DFT results

HSE06 + SOC run on trigonal BaB₁₂H₁₂ [P31c], conduction electrons finished: maximum PF/τ at 300 K with a Seebeck coefficient of at least 100 μV/K in magnitude = 6.4 ×10¹⁰ W/(m K² s)
PBEsol + SOC run on hexagonal SrGaSn [P6₃/mmc] finished: ħω_p,a = 2.0 eV, ω_p (E ∥ c) = 2.0 eV